DFT-PBEsol run on single Ir adatom supported on a MoS2 monolayer sheet (remark: the same calculation in r2SCAN+rVV10 missed its lab check on metal adatoms) finished: ΔE_ads from the free atom (negative = exothermic) = -4.089 eV
transition-state theory on r²SCAN+rVV10 run on amorphous GeS2, one CO molecule (remark: not checked against measurements; a learned potential made the glass; uncertain by an order of magnitude or more; a real film may be far more permeable; in some cells the barrier is only a lower bound for its path, or one of the path's saddles is unconfirmed, so the barrier may be too low) finished: log10 of the permeability coefficient in mol/(m·s·Pa) at infinite dilution and 25 °C, median over 5 simulation cells = -23.6, log10 of the permeability coefficient in mol/(m·s·Pa) at infinite dilution and 200 °C, median over 5 simulation cells = -20.4, log10 of the permeability coefficient in mol/(m·s·Pa) at infinite dilution and 400 °C, median over 5 simulation cells = -18.6
LAK on r²SCAN geometries run on amorphous Ga-Zn oxide (Ga:Zn = 1:1), O atom (bonded to 1 Ga and 2 Zn; 1.83 Å from the defect) at interstitial H (charge +1; as a hydroxyl; nearest metals Ga at 2.4 Å, Zn at 2.5 Å, Ga at 2.6 Å, Zn at 3.1 Å and Zn at 3.1 Å) (remark: such values missed their lab check; a learned potential made the glass; includes a lasting rearrangement of the glass; the sign means little, as η is near 1) finished: C_Q(¹⁷O) = -3.61 MHz
PBEsol + non-self-consistent spin-orbit coupling on rescaled r²SCAN geometries run on Pt2Al3 (P-3m1), freestanding nanowire (growth direction [10-10], diameter 0.75 nm), 20-atom Al12Pt8 repeat unit, axial transport at 300 K (remark: not checked against measurements; partly reconstructed from the ideal cut; a lower structure may have been missed; gapped, so only thermal carriers conduct and the value is very unsure) finished: Sharvin conductance = 0.847 G₀, specific ballistic conductance G_b/A = 0.151 ×10¹⁵ S/m², per-area ballistic conductance ratio (G/A)/(G/A)_bulk = 0.317, ratio of electrical conductivity to that of the bulk for a common constant relaxation time = 0.0638
DFT-r2SCAN run on polar orthorhombic (Pca21) Hf0.5Zr0.5O2 with Al on 6.25% of the cation sites and Cl on 3.12% of the anion sites, stress-free, one quasi-random Hf15Zr15Al2O62Cl2 cell, uniform polarization reversal with oxygen crossing the cation planes, through Pbcm (remark: not checked against measurements) finished: transition-state energy for polarization switching, relative to the initial polar state = 149.5 meV per formula unit, energy of the switched state referenced to the as-built state, dopants staying on the same sites = 0.0 meV per formula unit, ½ΔP on switching, c-axis component = 76.4 μC cm⁻²
LAK on r²SCAN geometries run on non-crystalline In-Ga oxide of metal composition In:Ga = 1:1, Ga atom (bonded to 4 O; 3.00 Å from the defect) at interstitial H (charge -1; as a hydroxyl; nearest metals Ga at 2.4 Å, In at 2.5 Å, In at 2.6 Å, Ga at 2.6 Å and Ga at 2.8 Å) (remark: such values missed their lab check; a learned potential made the glass; it may ionize in a larger cell; metals trap two of the electrons, and in HSE06 such forms are almost never as stable as charge +1; includes a lasting rearrangement of the glass) finished: ⁷¹Ga quadrupolar coupling constant C_Q = 25.8 MHz
DFT-r2SCAN run on VSi2 (P6_222), O diffusing interstitially, at the highest-energy saddle point for 3D diffusion, O coordinated by 2 Si and 1 V finished: net Bader charge of oxygen = -1.68 e, Bader atomic volume of oxygen = 9.1 Å^3
HSE06 on r²SCAN+rVV10 geometries run on vacancy-compensated Zr-doped AlN in the layered hexagonal phase, kept flat, with 6.25% Zr and 2.08% vacancies per cation site, lattice-matched in plane to wurtzite (0001), biaxially strained by +2%, one SQS supercell (Al44Zr3N48) (remark: this method missed its lab check) finished: theoretical band gap E_g (counting any defect levels) = 3.69 eV
HSE06//r²SCAN+rVV10 run on β-Si3N4(10-10) with 4.5 NH2 and 4.5 NH per nm², after replacing 3.0 NH2 per nm² by Cl, 1.32 nm² cell finished: VBM of the upper half of the slab vs. vacuum = -6.33 eV, LUMO level of the upper half of the slab relative to vacuum = -1.09 eV
DFT-r2SCAN run on N on Si's site with added H near the interface of HfO2 on Si(001), 8.2 Å into the Si from interface 2, the lower (001) face of Si against HfO2 (remark: one site in one model; one charge is only metastable; the same calculation in HSE06 missed its lab check) finished: energy of the +2/+1 charge transition level above the valence-band maximum of silicon = -0.44 eV
RPBE//r²SCAN+rVV10 run on (101)-oriented alpha-cristobalite SiO2 with a silanol number of 4.9 OH/nm2 (all single silanols), reaction Mg-O-H* + Sn(NMe2)4 → Mg-O-Sn(NMe2)3* + HNMe2 (next cycle's ligand exchange; following O-H* + MgCp2 → O-Mg(C5H5)* + CpH and then O-Mg(C5H5)* + H2O → O-Mg(OH)* + CpH; the grafted Mg is bonded to two O and one OH of the surface), periodic cell with a 1.63 nm² cross section (remark: r2SCAN+rVV10 missed its lab check on barriers; a barrierless path may exist; the reference surface relaxed to a lower form; the starting fragment isn't quite the equation's) finished: ΔE‡ relative to the adsorbed reactants = 0.55 eV, barrier height measured from the separated reactants = 0.35 eV, E_a,rev (from adsorbed products) = 0.75 eV, overall energy barrier including desorption (largest rise from any state to a subsequent one) = 0.55 eV
DD-r²SCAN + one-dimensional multiphonon theory with HSE06 coupling run on InGaZnO4 (P2/m), substitutional Li on the Zn site neighboring substitutional F on the O site (LiZn–FO), cation-ordered structure, O site coordinated by 3 In + 1 Zn, average distance 2.12 Å, total magnetic moment 1 μB for q = +1 and 0 μB for q = 0, metastable configuration for q = +1 (remark: from an extrapolated curve; such values missed their lab check badly, and real capture can be far faster) finished: σ_p(T = 300 K) for direct multiphonon capture of a hole at a defect of charge 0 = 1.4e-14 cm²
r²SCAN on HSE06 geometries run on BN (F-43m), Si on B's site next to a vacancy of N, charge -1, spin 1/2, about C1 symmetry, nucleus: B with 4 N at 1.54 to 1.57 Å, 2.48 Å from the atom with the most spin (remark: in a test radical the isotropic part was over 25% off the all-electron value) finished: ¹¹B Fermi contact term A_iso = 13.6 MHz, ¹¹B anisotropic hyperfine constant b (A∥ = a + 2b) = 1.87 MHz
DFT-r2SCAN run on Ga dangling bond (backed by two As and one O) with added F near the interface of Al2O3 on Ga-terminated GaAs(001), in GaAs, 0.5 Å from the lower cation-terminated GaAs(001)/Al2O3 interface (no. 2) (remark: one site in one model; the site was built around H, so may be tight; a lower structure may be missing; not checked against measurements) finished: final-minus-initial energy of the passivation reaction, exchanging atoms with molecular F2, at E_F = E_v + E_g/2 of GaAs = -4.67 eV, energy of passivation by HF with release of 1/2 H2 (exothermic if negative), Fermi level at mid-gap of GaAs = -1.86 eV
PBE0-D3(BJ)/SMD//B3LYP-D4 with 12 explicit outer waters run on Sn(H2PO4)(H2O)4+ + H2PO4- = Sn(H2PO4)2(H2O) + 3 H2O (in aqueous solution), ligand, in any protonation state: phosphate (remark: the same calculation in ωB97M-V/SMD missed its lab check; the method's mean absolute error on like measurements is 3.3 log units) finished: lg K for complex formation at 25 °C = 1.9
r²SCAN ΔSCF run on non-crystalline In-Ga oxide of metal composition In:Ga = 1:2, Ga atom (neighbours O at 1.87, 1.88, 1.92, 1.96 and 2.13 Å; nearest metal In at 3.08 Å), non-defective cell, melt-quench realization 3 (remark: not checked against measurements; a learned potential made the glass) finished: Ga 2p core-level binding energy shift relative to the Ga average in the defect-free film = -0.40 eV